Computed values

formula	space group	case	functional	γ_surf [J m-2]
WRu₃	I4/mmm, tetragonal	(100) face, 9.5 Å thick layer	r2SCAN	3.29